Calculated properties

| Compound | Symmetry | Method | E_surf [J m-2] |
|---|---|---|---|
| trigonal Ba4RhPt3(10-10) surface | P-3m1 | r2SCAN meta-GGA | 0.60 |
| orthorhombic NbRuAs(1 1 0) surface | Ima2 | r2SCAN meta-GGA | 1.75 |